First-principles data

Task: estimate the r2SCAN+rVV10 result for Pb (110) deposited on PdCoO2 (01-12).
Answer: work of interfacial separation 1.23 J/m^2, minimum interfacial distance 2.39 Å and contact potential difference Φ(Pb) − Φ(PdCoO2) -1.23 eV

Q: What does r2SCAN+rVV10 give for Im-3m Cr(100) on Fm-3m GeTe(100) (remark: this method failed a lab check: work of separation)?
A: The work of interfacial separation is 1.99 J/m^2.

Q: What does r2SCAN+rVV10 with HSE06 band edges give for a hexagonal MoTe2 (0001)/CsGeI3 (11-20) heterostructure?
A: The valence band offset (MoTe2 relative to CsGeI3) is 0.27 eV and the conduction band offset (MoTe2 relative to CsGeI3) is 0.41 eV.

Q: What does r2SCAN+rVV10 give for AgMg(110) on PtCoO2(01−12) (delafossite structure)?
A: The interfacial spacing d is 1.80 Å.

Q: What does HSE06 with spin–orbit coupling give for an AlAsP (P fraction 0.125)/ZnCdSe (Zn fraction 0.875) heterostructure grown on GaAs(110) (remark: this method failed a lab check: barrier for electrons)?
A: The conduction band offset (Zn0.875Cd0.125Se relative to AlAs0.875P0.125) is -0.234 eV.

Q: What does r2SCAN+rVV10 give for Pb(111) on SiC(10−10) (4H structure) (remark: this method failed its lab check)?
A: The work of separation (WoS) is 1.81 J/m^2, the adhesion energy W_ad (capped at twice the metal's surface energy) is 0.93 J/m^2 and the wetting angle is 0 deg.
As measured, Pb on SiC has a work of adhesion of 0.025 J/m² (ceramic, 603 K, liquid metal, reaction-bonded SiC, sessile drop contact angle).

Q: What does r2SCAN with HSE06 band edges give for Nb3Ir on AlP(001) (remark: this method failed its lab check)?
A: The electron Schottky barrier is 0.49 eV and the hole Schottky barrier is 1.77 eV.

Task: estimate the r2SCAN+rVV10 with HSE06 band edges result for V3Sb (111)/La2O2S (0001) (remark: this method failed a lab check: a barrier's change between two metals on one substrate).
Answer: electron Schottky barrier 0.80 eV and hole Schottky barrier 3.28 eV

Q: What does r2SCAN give for Sc2Pt on AlAs(110)?
A: The interface energy per unit area is -0.11 J/m^2.

Task: estimate the r2SCAN+rVV10 result for Ac (100) deposited on InAs (100).
Answer: minimum interfacial distance 3.06 Å

Q: What does r2SCAN+rVV10 with dielectric-dependent hybrid r2SCAN band edges give for a CdTe (110)/HgCdTe2 (112) [zincblende (110)] heterostructure, fit 3 (remark: not checked against measurements)?
A: The valence band offset (CdTe relative to HgCdTe2) is -0.33 eV and the conduction band offset (CdTe relative to HgCdTe2) is 0.79 eV.

Task: estimate the r2SCAN+rVV10 result for Pnma Ca2SiO4(100) on Fm-3m CaSe(100).
Answer: work of interfacial separation 0.70 J/m^2, minimum interfacial distance 2.40 Å and interface dipole barrier -1.47 eV

Task: estimate the r2SCAN+rVV10 with HSE06 band edges result for Fm-3m PbTe(111) on P63/mmc MoTe2(0001).
Answer: valence band offset (PbTe relative to MoTe2) 0.73 eV

Task: estimate the r2SCAN result for RuZn3 on AlGaN2(000-1).
Answer: interface energy per unit area 2.48 J/m^2

Task: estimate the r2SCAN result for O interstitial at the Y3Si5(0001)/Si(111) interface (1.3 × 10¹⁴ atoms per square centimeter) (remark: another sort of site lies lower; an idealized interface; this method failed its lab check).
Answer: energy difference, interstitial in the Si interior minus principal interface site 1.57 eV, energy of the interstitial configuration at the interface, measured from the primary interface site 0.00 eV, energy of an interstitial in bulk Y3Si5 relative to the main interface site 1.02 eV and energy for Si-site substitution in the Y3Si5 interior with respect to the main interfacial site 0.79 eV

Task: estimate the r2SCAN result for the a-Ta0.7Ti0.3O2.35/1L-MoS2 heterojunction (remark: a learned potential made the glass; this method failed its lab check).
Answer: dielectric film density 5.950 g/cm³ and electronic contribution to the insulator's dielectric constant 4.179